Computed values

| Crystal | Case | Theory | Remark | Result |
|---|---|---|---|---|
| Si2H6 adsorbed on the Mo(110)(2×1)-O surface with O in threefold hollows at 1/2 ML | coverage 0.89 per nm², intact | rev-vdW-DF2 | not checked against measurements; partly dissociated, with a bond stretched by over 18% | binding energy to the surface (negative if bound) -1.64 eV |
| PCl3 bound to hydroxylated α-Al2O3(0001), areal density of bridging OH 15.3/nm² | coverage 0.73 per nm², intact | ωB97M-V//r2SCAN+rVV10 | not checked against measurements; at best metastable, as a reacted form is lower in r2SCAN+rVV10 | binding energy to the surface (negative if bound) -0.59 eV |
| acetic acid adsorbed on amorphous SiO2 with 4.1 Si-CH3 per nm² | coverage 0.69 per nm², intact | HSE06-D3//r2SCAN+rVV10 | not checked against measurements; one small patch, and a learned potential made the glass; at best metastable, as a reacted form is lower in r2SCAN+rVV10 | binding energy to the surface (negative if bound) -0.60 eV |
| Al(Me-amd)Cl2 adsorbed on Al-terminated RuAl(100) | Me-amd: N,N'-dimethylacetamidinate | rev-vdW-DF2 | this method missed its lab check | ΔE_ads (negative for stable adsorption) -2.37 eV; formation energy w.r.t. Al(s) + CH4(g) + NH3(g) + HCl(g) + H2(g) -1.42 eV |
| SiH3Cl adsorbed on Si-terminated C54-TiSi2(111) precovered with 8.8 Si per nm² | 1.36 nm² cell | rev-vdW-DF2 | this method missed its lab check on clean surfaces | ΔE_ads (negative for stable adsorption) -0.32 eV |
| hexane adsorbed on bare Cu(111) | coverage 0.67 per nm², intact | r2SCAN+rVV10 | this method missed its lab check | binding energy to the surface (negative if bound) -0.77 eV |
| W(CO)6 adsorbed at the bare (100) facet of MgO | coverage 0.71 per nm², intact | RPBE-D3//r2SCAN+rVV10 | not checked against measurements | binding energy to the surface (negative if bound) -0.22 eV |
| aniline adsorbed on hydroxylated monoclinic HfO2(-111), with 2.3 terminal OH, 2.3 bridging OH and 2.3 H2O per nm² | coverage 0.76 per nm², intact | RPBE-D3//r2SCAN+rVV10 | not checked against measurements | binding energy to the surface (negative if bound) -1.15 eV |
| SO2 adsorbed on the hydrogen-terminated Si0.5Ge0.5(100) surface with a (2×1) dimer reconstruction and a single H on each dimer atom | coverage 0.82 per nm², intact | ωB97M-V//r2SCAN+rVV10 | not checked against measurements; one random arrangement of the alloy | binding energy to the surface (negative if bound) -0.25 eV |
| SiH3(NMe2) adsorbed on a free sheet of graphene | coverage 0.77 per nm², intact | RPBE-D3//r2SCAN+rVV10 | not checked against measurements | binding energy to the surface (negative if bound) -0.42 eV |
| EtOH adsorbed on bare cubic TaN(100), distorted | coverage 0.65 per nm², intact | vdW-DF2 | the same calculation in r2SCAN+rVV10 missed its lab check; the thin slab distorts; the surface is metastable, as it has a lower form | binding energy to the surface (negative if bound) -1.04 eV |
| CO on chlorinated r-TiO2(110) with terminal and bridging Cl densities of 2.6 and 2.6 nm⁻² | coverage 0.87 per nm², intact | rev-vdW-DF2//r2SCAN+rVV10 | not checked against measurements; depends on the slab's thickness | binding energy to the surface (negative if bound) -0.51 eV |